Calculated properties

AlH(CH2CHCH2)(a) → AlH(a) + CH2CHCH2(a), RhAl(110), Al/Rh termination was studied in optB88-vdW//rev-vdW-DF2 (remark: the same calculation in rev-vdW-DF2 missed its lab check), where its activation barrier relative to the adsorbed reactant equals 0.98 eV.